| compound | symmetry | case | functional | CBM depth below vacuum [eV] |
|---|---|---|---|---|
| trigonal cesium yttrium tin chloride (CsYSnCl6) | P312, no. 149 | (11-20)-oriented surface, 3.6 Å film | r2SCAN meta-GGA | 3.24 |
| InGeBr3 | R-3 | (10-11) surface, 12.2 Å film | optB88-vdW | 3.68 |
| tetragonal barium magnesium arsenide (BaMg2As2) | I4/mmm, no. 139 | (100)-oriented surface, 8.6 Å film | r2SCAN meta-GGA | 3.27 |
| K2PtSb2 | Cmcm | (010) surface, 14.5 Å film | HSE06 hybrid DFT | 1.82 |
| Ge3C2 | Imm2 | (110) surface, 11.4 Å film | HSE06 hybrid DFT | 4.26 |
| orthorhombic rubidium lithium iodide (Rb3Li2I5) | Immm, no. 71 | (010)-oriented surface, 9.1 Å film | r2SCAN+D3(BJ)-ATM | 1.58 |
| orthorhombic magnesium mercury sulfide (MgHgS2) | Pna2_1, no. 33 | (100)-oriented surface, 3.5 Å film | vdW-DF2 | 3.56 |
| beta-NaFeO2-type zinc germanium nitride | - | (010)-oriented surface, 16.0 Å film | LAK | 4.01 |
| Th2N2S | P-3m1 | (11-20) surface, 4.0 Å film | DFT (PBEsol) | 2.41 |
| tetragonal silver cadmium gallium selenide (AgCd2GaSe4) | I-42m, no. 121 | (100)-oriented surface, 15.0 Å film | HSE06 hybrid DFT | 4.89 |
| monoclinic Sr2ZnGeN | P2_1/m, no. 11 | (010)-oriented surface, 3.8 Å film | HSE06 hybrid DFT | 1.70 |
| SrInAlGe2 | P3m1 | (11-20) surface, 8.7 Å film | HSE06 hybrid DFT | 3.37 |
| tetragonal Ba2Sr2P2O | I4/mmm, no. 139 | (100)-oriented surface, 12.1 Å film | r2SCAN+D4 | 2.11 |
| orthorhombic indium aluminum arsenide (In2AlAs3) | Imm2, no. 44 | (010)-oriented surface, 18.9 Å film | DFT-LDA | 4.55 |
| SrTeF6 | C2/m | (100) surface, 4.5 Å film | DFT-LDA | 3.24 |
| trigonal palladium vanadium sulfide (Pd3V2S8) | P-3m1, no. 164 | two-dimensional crystal, 2 layers | vdW-DF | 5.27 |